Computed values

| Compound | Case | Functional | Remark | Transition level above valence band of In0.5Ga0.5As (0/-1) [eV] |
|---|---|---|---|---|
| an As dangling bond (backed by one As, one Ga and one In) near the interface of Al2O3 on As-terminated In0.5Ga0.5As(001) | 0.9 Å into the In0.5Ga0.5As from interface 1, the upper As-terminated (001) face of In0.5Ga0.5As against Al2O3 | HISS | one site in one model; the carrier is trapped on other atoms nearby; the same calculation in HSE06 failed its lab check on Si and SiC | 0.33 |